Calculated properties

Ba2Ag4SnGe3 (space group Amm2) by optB88-vdW (remark: doubtful: it includes the strain energy of another functional's geometry) -> ΔH_mix relative to BaAg₂Sn₂ (I4/mmm) and BaAg₂Ge₂ (I4/mmm) -0.135 meV per atom